According to r2SCAN, an In atom (bonded to 5 O; 2.71 Å from the defect) at interstitial H (charge +1; as a hydroxyl; nearest metals Zn at 2.3 Å, In at 2.7 Å, Zn at 2.7 Å, Zn at 2.8 Å and In at 2.8 Å) in amorphous In-Zn mixed oxide with a molar In-to-Zn ratio of 1:3 (remark: not checked against measurements; a learned potential made the glass; without the cell's charged background, about 0.2 eV higher per unit of positive charge; with the core hole its sign may differ) has an initial-state In 1s core-level binding energy shift relative to the In average in the defect-free film of 0.28 eV and an initial-state chemical shift of the In 1s XPS binding energy from the same atom's defect-free value of 0.14 eV. At the r2SCAN level, an In atom (bonded to 5 O and 1 H; to 5 O without the defect; 2.20 Å from the defect) at interstitial H (charge -1; as H on metal; nearest metals Zn at 1.5 Å, In at 2.2 Å, Zn at 2.5 Å, In at 2.6 Å and Zn at 2.8 Å) in amorphous In-Zn oxide (In:Zn = 1:2) (remark: not checked against measurements; a learned potential made the glass; usually not the lowest form at this charge; includes a lasting rearrangement of the glass; without the cell's charged background, about 0.2 eV higher per unit of positive charge; with the core hole its sign may differ) shows an initial-state In 1s core-level binding energy shift relative to the In average in the defect-free film of 0.21 eV and an initial-state chemical shift of the In 1s XPS binding energy from the same atom's defect-free value of -0.04 eV.